Simulation summary

According to LAK on r2SCAN geometries, an O atom (neighbours Ga at 1.84 Å (which has 5 O), Ga at 2.09 Å (4 O), Ga at 2.21 Å (6 O), In at 2.27 Å (5 O); 2.27 Å from the defect) at an O vacancy (charge +1; the missing O was bonded to 3 Ga; nearest metals Ga at 1.8 Å, Ga at 2.0 Å, Ga at 2.2 Å, Ga at 3.1 Å and Zn at 3.1 Å) in a-In–Ga–Zn–O with cation ratio In:Ga:Zn = 1:4:1 (remark: not checked against measurements; a learned potential made the glass; it may ionize in a larger cell; this form is never the stable one in HSE06) has an oxygen-17 isotropic hyperfine coupling (HFC) of -100 MHz, a ¹⁷O hyperfine coupling Axx (smallest-magnitude principal value) of -88.0 MHz, a ¹⁷O hyperfine principal value (intermediate in magnitude) of -88.0 MHz and a largest-magnitude principal component of the oxygen-17 hyperfine interaction of -125 MHz.
According to HSE06 at r2SCAN's lattice, H at an interstitial site next to a Sn vacancy (H_{i}–V_{Sn}) in rutile tin(IV) oxide (q = -3, point group C1, approximately Cs) (remark: further local modes may be missing) has a length of the defect's H-O bond of 0.977 Å and a H···O distance from the defect H atom to the nearest acceptor it points toward of 2.403 Å.
According to r²SCAN, As on Si's site next to Hf on Si's site in alpha-quartz SiO2 [P3221] (charge +1, atom: Hf with 4 O at 1.90 to 1.99 Å, part of the defect) has a ground-state Bader charge of Hf of 2.59 e.
According to r2SCAN+rVV10//rev-vdW-DF2, the sublimation 1/2 Y2(C2H12B2N)6(s) → YB6C6H36N3(g) (C2H12B2N has SMILES [BH3-][N+]([BH3-])(C)C) (molecular crystal, space group Pna21, 4 formula units per primitive cell) (remark: the same calculation in rev-vdW-DF2 missed its lab check on differences between like compounds) has a sublimation energy at 0 K without ZPE of 201.3 kJ mol⁻¹ and a ΔH_sub(298 K) estimated as ΔE_static − 2RT of 196.3 kJ mol⁻¹.
At the r²SCAN level, an In atom (bonded to 5 O; 3.43 Å from the defect) at an O vacancy (charge 0; the missing O was bonded to 2 Ga and 1 Zn; nearest metals Ga at 1.3 Å, Zn at 1.9 Å, Ga at 2.5 Å, Ga at 3.1 Å and Zn at 3.4 Å) in amorphous InGaZnO4 (remark: not checked against measurements; a learned potential made the glass; with the core hole its sign may differ) shows an initial-state In 1s binding energy relative to the average for indium in the defect-free film of -0.40 eV and an In 1s BE shift (initial state only, same atom, defective minus pristine) of -0.17 eV.
According to scalar-relativistic r2SCAN, an isolated pair of neutral Li and Ge atoms (lowest electronic state found, relative to the separate atoms) (remark: not checked against measurements) has an interaction potential at an internuclear distance of 0.07 Å of 11631.1 eV, an interaction potential at an internuclear distance of 0.1 Å of 6807.2 eV, an interaction potential at an internuclear distance of 0.125 Å of 4742.3 eV, an interaction potential at an internuclear distance of 0.15 Å of 3448.0 eV, an interaction potential at an internuclear distance of 0.2 Å of 1966.4 eV and an interaction potential at an internuclear distance of 0.25 Å of 1209.6 eV.
According to r²SCAN, Br incorporated on the O sublattice (BrO) in monoclinic gallia (Wyckoff position 4i, 3-fold coordinated by Ga, average bond length 1.91 Å) has a shortest Br–Ga bond length, q = +2 of 2.49 Å, a Br dopant offset from the lattice site at q = +2 of 0.50 Å, a shortest Br–Ga bond length, q = +1 of 2.44 Å and a Br dopant offset from the lattice site at q = +1 of 0.44 Å.
At the HSE06 (partly with r2SCAN force constants) + T-matrix and Boltzmann transport level, P at an interstitial site (P_{i}) in 4H-carborundum (polytype 4H, defect charge +1, defect conc. 1E20/cm3, excl. free-carrier scattering) (remark: the same calculation in r2SCAN missed its lab check on dopants that give free carriers; the defect's scattering is probably a little low; from a small supercell, whose images affect the defect strongly) shows an average phonon-defect relaxation rate 1/τ at 2 THz, force-constant change only of 0.95 ns⁻¹, an average phonon-defect relaxation rate 1/τ at 3 THz, force-constant change only of 6.3 ns⁻¹, an average phonon-defect relaxation rate 1/τ at 4 THz, force-constant change only of 29 ns⁻¹, an average phonon-defect relaxation rate 1/τ at 6 THz, force-constant change only of 190 ns⁻¹, an average phonon-defect relaxation rate 1/τ at 8 THz, force-constant change only of 180 ns⁻¹ and an average phonon-defect relaxation rate 1/τ at 12 THz, force-constant change only of 150 ns⁻¹.
According to CCSD(T) with measured sublimation enthalpies, the reaction Ru(CH2CHCH2)2(cod)(g) + 3 H2(g) → Ru(s) + 7 C2H4(g) (cod: 1,5-cyclooctadiene) has a ΔrH(298 K) of 1.61 eV.
At the r2SCAN+rVV10 on rev-vdW-DF2 geometries level, an ordered monolayer of the silanetriol C11H26O3Si (O-H* + R-Si(OH)3 → O-Si(OH)2R* + H2O, R = undecyl) on OH-terminated α-Al2O3(0001) with a bridging OH density of 15.3 nm⁻² (molecular coverage 3.41 nm⁻², 2 per periodic cell) (remark: this kind of calculation missed its lab check; such changes were mostly too negative; the silanes aren't cross-linked) shows a vacuum level shift ΔE_vac on coating, excluding band bending of 1.55 eV.
According to ωB97X-D3(BJ), gaseous Co(SiCl3)⁻ (quartet, anion of: (trichlorosilyl)cobalt) (remark: a ground state's spin is unsure) has a Co–Si interatomic distance of 2.364 Å.
At the ωB97M-V//r2SCAN+rVV10 level, (3-aminopropyl)triethoxysilane adsorbed on β-Si3N4(0001) with 6.0 F and 6.0 NH per nm² (molecular adsorption, coverage 0.67 nm⁻²) (remark: not checked against measurements) shows an adsorbate binding energy Eb (more negative = stronger binding) of -1.03 eV.
According to RPBE//rev-vdW-DF2, the CCH2CH2C* + O* → CCH2CHC* + OH* step on the (111) surface of Ir has an energy barrier measured from the isolated adsorbed reactants of 1.80 eV.
According to transition-state theory on r2SCAN-D4//PBE0-D3(BJ), the gas-phase reaction Pd(Me-amd)2 + H2O → Pd(OH)(Me-amd) + HMe-amd (Me-amd: N,N'-dimethylacetamidinato) (remark: not checked against measurements; the saddle lies below the separated products; the barrier from the reactants' complex may be much higher) has a base-10 logarithm of the per-molecule reaction rate in s⁻¹ at 200 °C and p(co-reactant) = 100 Pa of -4.7, a base-10 logarithm of the per-molecule reaction rate in s⁻¹ at 300 °C and p(co-reactant) = 100 Pa of -2.1 and a base-10 logarithm of the per-molecule reaction rate in s⁻¹ at 400 °C and p(co-reactant) = 100 Pa of -0.3.
According to ωB97M-V//ωB97X-D3(BJ), the gas-phase reaction HfCp2Cl2 + Si(OH)2(OSiH3)2 → Hf(OSi(OH)(OSiH3)2)Cp2Cl + HCl (second reactant: a molecular model of a geminal silanol; surface modeled: silica) (remark: not checked against measurements) has a ΔH of reaction at 298 K of -6.4 kJ mol⁻¹, a Gibbs free energy of the products relative to the reactants at 100 °C and 1 bar of 16.9 kJ mol⁻¹, a Gibbs free energy of the products relative to the reactants at 200 °C and 1 bar of 23.9 kJ mol⁻¹, a Gibbs free energy of the products relative to the reactants at 300 °C and 1 bar of 31.0 kJ mol⁻¹ and a Gibbs free energy of the products relative to the reactants at 400 °C and 1 bar of 38.1 kJ mol⁻¹.
At the rev-vdW-DF2 level, I in place of one Al atom 5.3 Å below the Al-terminated Al3Ta(110) surface (remark: this method missed its lab check on pure metals) shows an E_f(I_Al) vs. HI(g) − 0.5 H2(g) and solid Al of 3.83 eV.
According to RPBE//rev-vdW-DF2, the surface step AlH3(N(CH3)3)* → AlH3* + N(CH3)3* on the Al/Ir-terminated IrAl(110) surface (remark: this method puts whole depositions too far uphill; a bond is so stretched that an adsorbate may be little more than its pieces) has a surface reaction energy ΔE, each adsorbate in its own cell of 0.37 eV.
At the HSE06 level, amorphous indium gallium zinc oxide (In:Ga:Zn = 3:1:1 in atomic ratio) with interstitial hydrogen (site-averaged) (remark: a learned potential made the glass; not checked against measurements; some of its traps are shallow in r2SCAN, and may ionise in a larger cell) shows an energy of a hydroxyl with two nearby trapped electrons relative to the hydride in charge state -1 of -0.42 eV.
According to LDA, B4 Al0.67Sc0.33N with 8.33% P occupancy of the anion site (cell and ions relaxed to zero stress, one Al32Sc16P4N44 SQS cell, single ferroelectric domain) (remark: not checked against measurements) has a piezoelectric coefficient e33 of 2.09 C/m2, a piezoelectric coefficient e31 of -0.66 C/m2, a piezoelectric coefficient e15 of -0.25 C/m2 and an effective e31 of a clamped film of -1.78 C/m2.
At the harmonic transition-state theory on r2SCAN+rVV10//rev-vdW-DF2 level, the reaction Si2Cl6* → SiCl2SiCl3* + Cl* on Si-terminated NiSi2(111) (remark: the same calculation in rev-vdW-DF2 missed its lab check on barriers) shows a decadic logarithm of the forward rate coefficient in s⁻¹ at 200 °C of 3.9, a decadic logarithm of the forward rate coefficient in s⁻¹ at 300 °C of 5.4, a decadic logarithm of the forward rate coefficient in s⁻¹ at 400 °C of 6.4, a log10 of the site-normalized backward rate constant in s⁻¹ at unit coverages, 300 °C of -5.0 and a log10 of the reaction probability per incident gas molecule at 300 °C of -7.6.
According to HSE06 + Boltzmann transport with a constant mean free path, CaPd2P2 [I4/mmm] (r2SCAN structure) (remark: the same calculation in r2SCAN missed its lab check; the mean Hall coefficient's sign depends on the scattering that is assumed) has a low-field ordinary Hall constant at 295 K for a field applied along the a direction (positive if hole-like) of 0.082 ×10⁻¹⁰ m³/C, a low-field ordinary RH (295 K, H ∥ c) of 0.439 ×10⁻¹⁰ m³/C and an ordinary Hall coefficient R0 in the weak-field limit at 295 K, averaged over directions (negative for electron-like carriers) of 0.201 ×10⁻¹⁰ m³/C.
At the rev-vdW-DF2 level, TiCpCl3 adsorbed on Si-terminated TiSi(210) (axes b < c < a) shows a ΔE_ZPE upon adsorption of 0.01 eV, a net charge of the adsorbed species by Bader analysis of -0.72 e, an adsorption-induced work function change at a coverage of one adsorbate per 0.97 nm² of -0.30 eV and a highest harmonic wavenumber of the adsorbate of 3166 cm⁻¹.
At the r2SCAN+rVV10 level, isolated Rh atom on defective free-standing ML InSe (one V_Se, upper face) (at the energy maximum along the penetration reaction coordinate) shows a ΔE_def(sheet) of 1.77 eV.
At the ωB97X-D3(BJ) level, the reactant complex of the gas-phase reaction Al(CH3CH(CH3)O)(CH3)2 + cyclo[OSiH2OSiH2OSiH2OSiH2] → Al(OSiH2OSiH2OSiH2OSiH2OCH(CH3)2)(CH3)2 (singlet; second reactant: a molecular model of a siloxane ring of four Si; surface modeled: silica) shows a separation of the silicon and oxygen atoms between which the reaction forms a bond of 2.89 Å and a Mayer bond index of the Si-O bond that the reaction creates of 0.04.